Formula & System & Method & VBM depth below vacuum [eV] \\
\hline
GaSe & freestanding sheet & PBEsol+D3 & 5.9 \\